Compound  Symmetry  Case  Functional  Result  experiment
AgInSe2  R-3m  +0.8% uniaxial strain along [1-100]  optB88-vdW  theoretical band gap 0.00 eV  unstrained AgInSe2 (chalcopyrite, I-42d): band gap = 1.24 eV (direct)
GeO3Ti  No. 221  -  PBEsol  lowest optical phonon at the zone centre (negative if imaginary) -242.4 cm⁻¹; mean electronic relative permittivity 9.737; long-wavelength refractive index (mean over directions) 3.120; birefringence (extraordinary less ordinary index) 0.000  -
GeHf5N8  No. 6  -  PBE  theoretical band gap 1.28 eV  -
ordered Cd0.5Hg0.5S0.75Se0.25  No. 156  +1% biaxial strain in the (10-10) plane  PBE  lattice constant c 14.05 Å; density 6.017 g/cm³; mean distance to the nearest neighbour 2.600 Å; shortest distance from Hg to its first shell of neighbours 2.603 Å; longest distance from Hg to its first shell of neighbours 2.724 Å; strain normal to the (10-10) plane -1.075 %  -